According to PBE, Nd1 P3 Zn3 in P63/mmc has a V/N of 20.4 Å³/atom.